DFT results

[r²SCAN] non-crystalline In–Ga–Zn oxide with [In]:[Ga]:[Zn] = 2:3:1, O atom (bonded to 3 Ga; 2.59 Å from the defect) at an O vacancy holding one H (charge +1; as H on metal; the missing O was bonded to 2 In and 2 Ga; nearest metals In at 2.1 Å, Ga at 2.2 Å, Ga at 2.4 Å, In at 2.5 Å and Zn at 2.9 Å) (remark: not checked against measurements; a learned potential made the glass; without the cell's charged background, about 0.2 eV higher per unit of positive charge; with the core hole its sign may differ): initial-state O 1s core-level binding energy shift relative to the O average in the defect-free film = 0.28 eV, initial-state oxygen 1s core-electron binding energy minus that of the same atom without the defect = 0.12 eV
[r²SCAN] gallium zinc oxide (amorphous, 1 Ga per 1 Zn), O atom (neighbours Ga at 1.86 Å (which has 4 O), Ga at 1.88 Å (4 O), Zn at 2.04 Å (4 O); 3.5 Å from the defect) at an O vacancy (charge 0; the missing O was bonded to 2 Ga and 1 Zn; nearest metals Ga at 1.2 Å, Ga at 1.7 Å, Zn at 2.7 Å, Ga at 3.1 Å and Zn at 3.3 Å) (remark: not checked against measurements; a learned potential made the glass; with the core hole its sign may differ): initial-state O 1s core-level binding energy shift relative to the O average in the defect-free film = 0.37 eV, initial-state oxygen 1s core-electron binding energy minus that of the same atom without the defect = -0.88 eV
[r²SCAN] Ga₂O₃ (amorphous), O atom (bonded to 3 Ga; 2.62 Å from the defect) at an O vacancy holding one H (charge +1; as H on metal; the missing O was bonded to 3 Ga; nearest metals Ga at 1.9 Å, Ga at 2.1 Å, Ga at 2.1 Å, Ga at 3.0 Å and Ga at 3.2 Å) (remark: not checked against measurements; a learned potential made the glass; without the cell's charged background, about 0.2 eV higher per unit of positive charge; with the core hole its sign may differ): initial-state O 1s core-level binding energy shift relative to the O average in the defect-free film = 0.05 eV, initial-state oxygen 1s core-electron binding energy minus that of the same atom without the defect = 0.11 eV
[r²SCAN] indium gallium oxide (amorphous, 1 In per 2 Ga), O atom (bonded to 3 Ga; 2.91 Å from the defect) at an O vacancy with two H 3.5 and 4.1 Å away (charge 0; as two H on metals; the missing O was bonded to 1 In and 2 Ga; the metals nearest to the vacant site are Ga at 2.0 Å, In at 2.0 Å, Ga at 2.3 Å, In at 3.0 Å and In at 3.5 Å) (remark: not checked against measurements; a learned potential made the glass; with the core hole its sign may differ): initial-state O 1s core-level binding energy shift relative to the O average in the defect-free film = 0.20 eV, initial-state oxygen 1s core-electron binding energy minus that of the same atom without the defect = -0.02 eV
[r²SCAN] non-crystalline In–Ga–Zn oxide with [In]:[Ga]:[Zn] = 1:4:1, O atom (bonded to 1 In and 2 Ga; 2.80 Å from the defect) at an O vacancy holding two H (charge 0; as two H on metals; the missing O was bonded to 1 In, 1 Ga and 1 Zn; nearest metals Ga at 1.7 Å, Zn at 2.1 Å, In at 2.3 Å, Ga at 3.3 Å and Ga at 3.7 Å) (remark: not checked against measurements; a learned potential made the glass; with the core hole its sign may differ): initial-state O 1s core-level binding energy shift relative to the O average in the defect-free film = -0.13 eV, initial-state oxygen 1s core-electron binding energy minus that of the same atom without the defect = 0.04 eV
[r²SCAN] gallium zinc oxide (amorphous, 2 Ga per 1 Zn), O atom (bonded to 3 Ga; 3.51 Å from the defect) at interstitial H (charge +1; as a hydroxyl; nearest metals Ga at 2.4 Å, Zn at 2.5 Å, Zn at 2.6 Å, Ga at 2.8 Å and Ga at 3.1 Å) (remark: not checked against measurements; a learned potential made the glass; without the cell's charged background, about 0.2 eV higher per unit of positive charge; with the core hole its sign may differ): initial-state O 1s core-level binding energy shift relative to the O average in the defect-free film = 0.41 eV, initial-state oxygen 1s core-electron binding energy minus that of the same atom without the defect = 0.03 eV
[r²SCAN] indium zinc oxide (amorphous, 5 In per 1 Zn), O atom (bonded to 4 In; 3.35 Å from the defect) at an O vacancy (charge +2; the missing O was bonded to 3 In; nearest metals In at 2.5 Å, In at 2.6 Å, In at 2.6 Å, In at 3.4 Å and In at 3.4 Å) (remark: not checked against measurements; a learned potential made the glass; without the cell's charged background, about 0.2 eV higher per unit of positive charge; with the core hole its sign may differ): initial-state O 1s core-level binding energy shift relative to the O average in the defect-free film = 0.26 eV, initial-state oxygen 1s core-electron binding energy minus that of the same atom without the defect = 0.31 eV
[r²SCAN] indium gallium oxide (amorphous, 1 In per 1 Ga), O atom (bonded to 3 Ga; 3.30 Å from the defect) at an O vacancy (charge +2; the missing O was bonded to 3 Ga; nearest metals Ga at 2.0 Å, Ga at 2.2 Å, Ga at 2.3 Å, Ga at 3.2 Å and In at 3.5 Å) (remark: not checked against measurements; a learned potential made the glass; without the cell's charged background, about 0.2 eV higher per unit of positive charge; with the core hole its sign may differ): initial-state O 1s core-level binding energy shift relative to the O average in the defect-free film = 0.38 eV, initial-state oxygen 1s core-electron binding energy minus that of the same atom without the defect = -0.11 eV
[r²SCAN] gallium zinc oxide (amorphous, 5 Ga per 1 Zn), O atom (bonded to 3 Ga; 3.19 Å from the defect) at interstitial H (charge +1; as a hydroxyl; nearest metals Ga at 2.3 Å, Ga at 2.4 Å, Ga at 2.6 Å, Zn at 2.6 Å and Ga at 3.1 Å) (remark: not checked against measurements; a learned potential made the glass; without the cell's charged background, about 0.2 eV higher per unit of positive charge; with the core hole its sign may differ): initial-state O 1s core-level binding energy shift relative to the O average in the defect-free film = 0.79 eV, initial-state oxygen 1s core-electron binding energy minus that of the same atom without the defect = 0.48 eV
[r²SCAN] indium zinc oxide (amorphous, 2 In per 1 Zn), O atom (bonded to 2 In and 2 Zn; 3.81 Å from the defect) at interstitial H (charge +1; as a hydroxyl; nearest metals Zn at 2.4 Å, In at 2.5 Å, In at 2.6 Å, In at 2.7 Å and Zn at 2.8 Å) (remark: not checked against measurements; a learned potential made the glass; without the cell's charged background, about 0.2 eV higher per unit of positive charge; with the core hole its sign may differ): initial-state O 1s core-level binding energy shift relative to the O average in the defect-free film = 0.32 eV, initial-state oxygen 1s core-electron binding energy minus that of the same atom without the defect = 0.10 eV
[r²SCAN] amorphous Ga-Zn oxide (Ga:Zn = 1:2), O atom (bonded to 2 Ga and 2 Zn; 3.10 Å from the defect) at interstitial H (charge -1; as H on metal; nearest metals Zn at 1.6 Å, Zn at 2.0 Å, Zn at 2.4 Å, Ga at 2.5 Å and Ga at 2.9 Å) (remark: not checked against measurements; a learned potential made the glass; usually not the lowest form at this charge; includes a lasting rearrangement of the glass; without the cell's charged background, about 0.2 eV higher per unit of positive charge; with the core hole its sign may differ): initial-state O 1s core-level binding energy shift relative to the O average in the defect-free film = 0.16 eV, initial-state oxygen 1s core-electron binding energy minus that of the same atom without the defect = 0.04 eV
[r²SCAN] indium gallium oxide (amorphous, 3 In per 1 Ga), O atom (bonded to 2 In and 1 Ga; 2.59 Å from the defect) at interstitial H (charge -1; as a hydroxyl; nearest metals In at 2.5 Å, Ga at 2.7 Å, In at 2.8 Å, In at 2.8 Å and In at 3.1 Å) (remark: not checked against measurements; a learned potential made the glass; metals trap two of the electrons, and in HSE06 such forms are almost never as stable as charge +1; without the cell's charged background, about 0.2 eV higher per unit of positive charge; with the core hole its sign may differ): initial-state O 1s core-level binding energy shift relative to the O average in the defect-free film = -0.28 eV, initial-state oxygen 1s core-electron binding energy minus that of the same atom without the defect = -0.21 eV
[r²SCAN] amorphous In-Zn oxide (In:Zn = 1:2), O atom (bonded to 1 In and 3 Zn; 3.94 Å from the defect) at interstitial H (charge -1; as H on metal; nearest metals Zn at 1.7 Å, Zn at 2.0 Å, In at 2.0 Å, In at 2.8 Å and Zn at 3.3 Å) (remark: not checked against measurements; a learned potential made the glass; it may ionize in a larger cell; usually not the lowest form at this charge; without the cell's charged background, about 0.2 eV higher per unit of positive charge; with the core hole its sign may differ): initial-state O 1s core-level binding energy shift relative to the O average in the defect-free film = -0.39 eV, initial-state oxygen 1s core-electron binding energy minus that of the same atom without the defect = -0.12 eV
[r²SCAN] non-crystalline In–Ga–Zn oxide with [In]:[Ga]:[Zn] = 2:1:3, O atom (neighbours Zn at 1.93 Å (which has 4 O), Zn at 1.95 Å (4 O), Zn at 2.00 Å (4 O), In at 2.22 Å (5 O)), defect-free, quenched sample 5 (remark: not checked against measurements; a learned potential made the glass): initial-state O 1s core-level binding energy shift relative to the O average in the defect-free film = -0.16 eV
[r²SCAN] indium zinc oxide (amorphous, 1 In per 5 Zn), O atom (bonded to 2 In and 1 Zn; 3.61 Å from the defect) at interstitial H (charge +1; as a hydroxyl; nearest metals Zn at 2.4 Å, Zn at 2.4 Å, Zn at 2.5 Å, Zn at 2.8 Å and Zn at 2.8 Å) (remark: not checked against measurements; a learned potential made the glass; without the cell's charged background, about 0.2 eV higher per unit of positive charge; with the core hole its sign may differ): initial-state O 1s core-level binding energy shift relative to the O average in the defect-free film = -0.41 eV, initial-state oxygen 1s core-electron binding energy minus that of the same atom without the defect = -0.13 eV
[r²SCAN] amorphous InGaZnO4, O atom (bonded to 1 In, 1 Ga and 2 Zn; 3.38 Å from the defect) at an O vacancy with one H 2.4 Å away (charge -1; as H on metal; the missing O was bonded to 3 In and 1 Ga; the metals nearest to the vacant site are Ga at 1.4 Å, In at 1.9 Å, In at 2.1 Å, In at 2.5 Å and Ga at 3.4 Å) (remark: not checked against measurements; a learned potential made the glass; it may ionize in a larger cell; metals trap two of the electrons, and in HSE06 such forms are almost never as stable as charge +1; without the cell's charged background, about 0.2 eV higher per unit of positive charge; with the core hole its sign may differ): initial-state O 1s core-level binding energy shift relative to the O average in the defect-free film = 0.03 eV, initial-state oxygen 1s core-electron binding energy minus that of the same atom without the defect = -0.01 eV